DFT results

wurtzite-structure GaN with 50% of its cation sites occupied by Sc, (0001) film at +3% biaxial strain, one quasi-random Ga24Sc24N48 cell / r2SCAN+rVV10 / density 4.681 g/cm³ / effective polar phonon frequency (perpendicular to c) 510 cm-1 / effective polar phonon frequency (along c) 339 cm-1
HfO2 with the tetragonal P42/nmc structure, clamped to the polar phase's (101) plane at +1% biaxial strain, in its own lowest orientation / r2SCAN+rVV10 / density 10.539 g/cm³ / effective polar phonon frequency 144 cm-1
Y,Ti-codoped polar orthorhombic (Pca2_1) ZrO2 with Y on 6.25% and Ti on 3.12% of the cation sites and compensating vacancies on 1.56% of the O sites, stress-free, one quasi-random Zr29Y2TiO63 cell / r2SCAN+rVV10 / density 5.895 g/cm³ / effective polar phonon frequency 290 cm-1
Y,Gd-codoped t-ZrO2 (P42/nmc) with 6.25% Y and 6.25% Gd on the cation sublattice and 3.12% of O sites vacant for charge compensation, stress-free, one quasi-random Zr28Y2Gd2O62 cell / r2SCAN+rVV10 / density 6.163 g/cm³ / effective polar phonon frequency 244 cm-1
tetragonal (P42/nmc) HfO2 with Si on 12.5% of the cation sites, with the dopants clustered on neighbouring sites, stress-free, Hf28Si4O64 cell / r2SCAN+rVV10 (remark: the tetragonal cell is distorted, and is tetragonal only on average) / density 9.788 g/cm³ / effective polar phonon frequency 264 cm-1
wurtzite AlN with Ge on 18.8% of the cation sites and compensating vacancies on 6.25% of the cation sites, stress-free, one quasi-random Al36Ge9N48 cell / r2SCAN+rVV10 / density 3.786 g/cm³ / effective polar phonon frequency (perpendicular to c) 639 cm-1 / effective polar phonon frequency (along c) 561 cm-1
solid Sr(C9H23N3)(C2H12B2N)2 (C9H23N3 has SMILES CN(C)CCN(C)CCN(C)C, C2H12B2N has SMILES [BH3-][N+]([BH3-])(C)C), molecular crystal, space group P21/c, 4 formula units per primitive cell, hypothetical packing copied from the Ba analogue / rev-vdW-DF2 / density 1.108 g/cm³ / lattice constant along the unique axis 18.173 Å
NiSi2 (Fm-3m), randomly distributed Si_Ni substitutional defects, 5.8 per 100 lattice sites, or 17% of the Ni sites / DFT-PBEsol (remark: a cell changed shape, which a film might not allow) / density 4.46 g/cm³ / volume change from the perfect crystal with as many sites (uncertain by 0.5 points or more) 4.1 %
polar o-Hf0.5Zr0.5O2 with 6.25% of the cations replaced by Ga and 1.56% of the O sites left vacant as compensation, (111) film at 0% biaxial strain, one quasi-random Hf15Zr15Ga2O63 cell / r2SCAN+rVV10 / density 8.088 g/cm³ / effective polar phonon frequency 292 cm-1
(Ca, Hf)-codoped w-GaN with Ca on 8.33% and Hf on 8.33% of cation sites, stress-free, one quasi-random Ga40Ca4Hf4N48 cell / r2SCAN+rVV10 / density 6.231 g/cm³ / effective polar phonon frequency (perpendicular to c) 525 cm-1 / effective polar phonon frequency (along c) 475 cm-1
(Ca, Nb)-codoped w-GaN with Ca on 33.3% and Nb on 16.7% of cation sites, stress-free, one quasi-random Ga24Ca16Nb8N48 cell / r2SCAN+rVV10 / density 4.672 g/cm³ / effective polar phonon frequency (perpendicular to c) 413 cm-1 / effective polar phonon frequency (along c) 385 cm-1
monoclinic (P21/c) HfO2 with La on 6.25% and Y on 6.25% of cation sites and compensating vacancies on 3.12% of O sites, stress-free, one quasi-random Hf28La2Y2O62 cell / r2SCAN+rVV10 / density 9.531 g/cm³ / effective polar phonon frequency 321 cm-1